Q: What does harmonic transition-state theory on RPBE//rev-vdW-DF2 give for the elementary step CH₂CH₂I* + * → C₂H₄* + I* on Ni(111) (remark: the saddle is mainly another motion than the bond's breaking)?
A: The log10 of the forward rate constant in s⁻¹ at 200 °C is 10.0, the log10 of the forward rate constant in s⁻¹ at 300 °C is 10.4, the log10 of the forward rate constant in s⁻¹ at 400 °C is 10.7 and the base-10 logarithm of the per-site reverse rate constant in s⁻¹ at 300 °C and unit coverages is -5.3.

Task: estimate the DFT (r2SCAN) result for an O atom (bonded to 2 In and 1 Ga; 2.72 Å from the defect) at an O vacancy holding two H (charge +2; as one H on metal and a hydroxyl; the missing O was bonded to 4 In; nearest metals In at 2.3 Å, In at 2.3 Å, In at 2.3 Å, In at 2.6 Å and Ga at 3.6 Å) in low-density non-crystalline InGaZnO₄ (mass density 5.53 g/cm³) (remark: not checked against measurements; a learned potential made the glass; without the cell's charged background, about 0.2 eV higher per unit of positive charge; with the core hole its sign may differ).
Answer: initial-state O 1s core-level binding energy shift relative to the O average in the defect-free film 0.37 eV and initial-state O 1s core-level shift (CLS) from the same atom's binding energy in the pristine structure 0.56 eV

Q: What does r²SCAN with semicore states give for a Ga atom (bonded to 5 O at 1.86 to 2.01 Å) in amorphous In-Ga oxide (In:Ga = 1:1) (defect-free, quenched sample 2) (remark: such values missed their lab check; a learned potential made the glass)?
A: The quadrupole interaction constant C_Q of the ⁷¹Ga nucleus is 9.7 MHz.

Task: estimate the LDA on r²SCAN+rVV10 geometries result for H-for-O substitution at the (010)-plane 180° ferroelectric domain wall in o-phase (Pca2_1) Hf₀.₅Zr₀.₅O₂ (with the tetragonal pattern reversed and the polar layers in register, which is locally Pbca, cations ordered in planes that alternate along c, charge +1, defect at (0.25, 0.25, 0.25) of the non-polar parent's cell, 4-fold O site, one defect per 53 Å² of wall) (remark: not checked against measurements; uncorrected for its images' field, which can attract the wall).
Answer: defect–wall interaction energy, with attraction counted as positive 0.000 eV and energy difference between the two domains (absolute value) 0.006 eV

Q: What does r²SCAN-D4//ωB97X-D3(BJ) give for the dissociation of Si(GeH₃)Cl₃ into Si(GeH₃)Cl₂ and Cl in the gas phase (remark: not checked against measurements)?
A: The 0 K bond dissociation energy is 4.48 eV.

Q: What does ωB97M-V/SMD//B3LYP-D4 with no outer waters give for the reaction [Bi(H₂O)₈]³⁺ + Cl⁻ ⇌ [BiCl(H₂O)₇]²⁺ + H₂O in aqueous solution (remark: this method missed its lab check; the method's mean absolute error on like measurements is 8.1 log units)?
A: The log10 of the stability constant at 25 °C is 12.1 and the ΔG° of reaction at 25 °C is -68.8 kJ mol⁻¹.

Task: estimate the DFT-LDA result for polar orthorhombic (Pca21) HfO2 with In on 3.12% of the cation sites and Ta on 3.12% of the cation sites (stress-free, one quasi-random Hf30InTaO64 cell, uniform polarization reversal with the polar and spacer layers swapping roles) (remark: not checked against measurements).
Answer: ΔEsw (switching barrier) 123.2 meV per formula unit, energy of the switched state relative to the initial state, with the dopant sites unchanged -0.3 meV per formula unit and spontaneous polarization Ps (half the switched charge along c) 56.7 μC cm⁻²

Task: estimate the PBEsol ΔSCF on r²SCAN+rVV10 geometries result for an N atom (in C10H26HfN3; bonded to 2 C and Hf; one of 2 alike) of the adsorbed product of the step O-Hf(NEt2)3* → O-Hf(NHEt)(NEt2)2* + CH2=CH2 (earlier: Hf(NEt2)4 binds at O-H and loses NEt2 as HNEt2) on (101)-oriented α-cristobalite SiO₂ with a single-silanol surface concentration of 4.9 × 10¹⁴ cm⁻² (areal coverage of 0.61 per square nanometer) (remark: not checked against measurements; the product may have lower forms).
Answer: core-level N 1s binding-energy shift (relative to N bonded to 2 C and Hf in gaseous Hf(NEt2)4) 0.20 eV